Calculated properties

r²SCAN gives PdTi in Pm-3m, #221 (at the lattice parameters of HfPd) (remark: doubtful) an elastic constant C11 of 67.49 GPa, an elastic constant C12 of 83.33 GPa and an elastic constant C44 of 16.07 GPa.